Formula	Space group	Case	Theory	Remark	Result
Ti4NbN5	C2/m, no. 12	neutral N vacancy (next to 2 Nb and 4 Ti), 30-atom cell	DFT-PBE	-	mean outward displacement of first-shell atoms from the defect site 0.056 Å; maximum host-atom displacement Δr_max 0.078 Å
zinc blende SiGe	-	-	rev-vdW-DF2	-	atomic volume 21.9 Å^3/atom
SnSi3O8	Pmmm, no. 47	-	hybrid DFT (HSE06)	-	computed band-gap energy 5.03 eV
InGaAu2S6	P1	-	DFT-PBE	doubtful	electron effective mass 0.83 m_e
ZnSe	-	(10-10) film, about 10 Å thick	DFT (LDA)	-	valence band maximum below the vacuum level 6.12 eV
TiHfCN	R3m	neutral C-on-N antisite, 28-atom cell	DFT (r2SCAN)	-	electronic density of states near the Fermi level (within about 0.4 eV) 0.273 states/eV per atom
ZrTi3N4	C2/m, no. 12	(010) facet, 7.7 Å film	DFT-PBEsol	-	electronic density of states near the Fermi level (within about 0.2 eV) 0.531 states/eV per atom
WSSe	-	neutral W vacancy in a sheet, 36-atom cell	DFT (LDA)	doubtful	valence band maximum below the vacuum level 5.15 eV
CaHF	F-43m, no. 216	(110) facet, 9.7 Å film	HSE06@PBE	-	computed band-gap energy 4.87 eV
SnGe5	P3m1, no. 156	(11-20) facet, 4.2 Å film, hydrogen-capped	PBE+D3	-	computed band-gap energy 1.65 eV
Ga2AlAs3	P3m1	(11-20) surface, 6.0 Å film	DFT (r2SCAN)	-	average nearest-neighbour interatomic distance 2.439 Å; vertical distance between the film's topmost and bottommost nuclei 4.476 Å; shortest interatomic contact 2.423 Å
Sc2AlAs3	Immm, no. 71	(001) facet, 11.5 Å film	DFT (LDA)	doubtful	electronic density of states near the Fermi level (within about 0.2 eV) 0.106 states/eV per atom
1T-HfS2	P-3m1	sheet, 2 layers	PET-OMAD-S+D3(BJ) (machine-learned potential)	-	energy of cleavage 0.69 J m-2
In2GaAl3N6	Cm, no. 8	C at the N position (next to 3 Al and 1 In), 1 in 18	r²SCAN+D4	-	computed max. energy gap near E_F 1.359 eV
LaNiZn	P-62m	(10-10) surface, 18.5 Å film	DFT-PBE	-	electronic density of states near the Fermi level (within about 0.2 eV) 0.747 states/eV per atom
Ga2SeS	P3m1	sheet, 3 layers	optB88-vdW	doubtful	valence band maximum below the vacuum level 5.72 eV